{"compound": "(110) face of silicon capped with hydrogen atoms", "system": "reaction SiH3(g) + H* → SiH4(g) (abstraction by a radical) at a surface Si atom, lateral cell area of 1.25 nm²", "method": "HSE06-D3(BJ)//r2SCAN+rVV10 with a ωB97M-V cluster correction", "remark": "not checked against measurements; the surface has already gained unpaired spins", "adsorption energy prior to reaction, negative for binding [eV]": -0.18}
{"compound": "α-cristobalite SiO2(101) with 4.9 single silanols per nm²", "system": "reaction O-HfCl3* + MeOH → O-HfCl2(OMe)* + HCl (co-reactant's ligand exchange; following O-H* + HfCl4 → O-HfCl3* + HCl; the grafted Hf is bonded to one O and one OH of the surface), 1.63 nm² cell", "method": "ωB97M-V//r2SCAN+rVV10", "remark": "not checked against measurements", "adsorption energy prior to reaction, negative for binding [eV]": -1.20, "E_rxn (separated products vs. separated reactants) [eV]": 0.17, "reaction energy at the most stable site found, from separated reactants to separated products [eV]": 0.03, "reaction energy excluding product desorption (separated reactants to adsorbed products) [eV]": -0.11, "E_des (product) [eV]": 0.27}
{"compound": "Si₀.₅Ge₀.₅(100) (2×1) reconstruction with one F on each atom of the dimers", "system": "etch step (*Ge)2GeF2 + HF(g) → (*Ge)GeF3 + *GeH (HF breaking the Ge-Ge back bond; once the site has reacted with 1 F2), A = 1.22 nm² per surface cell", "method": "ωB97M-V//r2SCAN+rVV10 with a CCSD(T) cluster correction", "remark": "not checked against measurements; one random arrangement of the alloy", "pre-reaction adsorption energy, negative for a bound state [eV]": -0.50, "reaction energy relative to the separated reactants [eV]": 0.01}